DFT results

Q: What does r²SCAN give for a neutral O vacancy in In6MoO12 (R-3) (site 18f at 0.02 0.18 0.88, O-rich)?
A: The ΔE_f without atomic relaxation is 4.95 eV and the net moment change is 2 Bohr magnetons.

Task: estimate the HSE06 result for the C_N–C_Si center in β-Si₃N₄ (P6₃/m, #176).
Answer: ε(3+/2+) − E_v 0.02 eV, E_c − ε(3+/2+) 5.75 eV, ε(2+/1+) − E_v 0.23 eV, E_c − ε(2+/1+) 5.55 eV, ε(1+/0) − E_v 0.87 eV and donor ionization energy (1+/0) 4.90 eV

Task: estimate the r²SCAN+rVV10 with HSE06 band edges result for S vacancy in K5AgO2S (P4/mmm) (in the growth that favours it most) (remark: further charges may be stable).
Answer: formation energy with the Fermi level at midgap 0.81 eV

Q: What does HSE06 give for the (100) surface of Sr2Sn (Pnma) (ending in Sr over Sr, from the bulk band edges)?
A: The CBM depth below vacuum is 1.71 eV.

Task: estimate the r²SCAN with HSE06 band edges result for interstitial H in Os2Si3 (Pbcn) (in the growth that favours it most).
Answer: charge-state +1 formation energy (E_F at the VB maximum) 0.46 eV and charge-state 0 formation energy (E_F at the VB maximum) 1.88 eV

Task: estimate the r²SCAN result for the Li_Zn–Li_Zn center in ZnSe.
Answer: metastable acceptor ionization energy (0/1-) -0.19 eV and metastable ε(1-/2-) − E_v 0.36 eV

Q: What does r²SCAN with HSE06 band edges give for Cd vacancy in Ag2Cd3P10 (R3m) (remark: further charges may be stable)?
A: The ε(0/2-) − E_v is 0.86 eV and the E_c − ε(0/2-) is 0.67 eV.

Q: What does r²SCAN give for the (110) face of (NH₄)₃Ga₂(PO₄)₃ (C2/c, #15) (terminated by HO over HO and N₂H₂P)?
A: The E_surf is 0.52 J m⁻².

Task: estimate the r²SCAN result for the (100) face of Sc₃P₂ (Pnma, #62) (terminated by Sc over P and Sc).
Answer: E_surf 1.16 J m⁻²

Q: What does r²SCAN give for the (001) face of ErCd₃ (Cmcm, #63) (terminated by ErCd₃ over ErCd₃)?
A: The out-of-plane displacement of outer erbium atoms (positive away from the slab centre) is -0.06 Å and the out-of-plane displacement of outer cadmium atoms (positive away from the slab centre) is 0.13 Å.

Q: What does HSE06 give for a Zn_Ga center in β-Ga₂O₃?
A: The defect magnetic moment μ in the q = +1 state is 2 Bohr magnetons, the defect magnetic moment μ in the q = 0 state is 1 Bohr magnetons and the defect magnetic moment μ in the q = -1 state is 0 Bohr magnetons.

Q: What does r²SCAN+U give for LiMnFeF₆ (P321, #150)?
A: The total magnetic moment per atom is 0.00 μB/atom.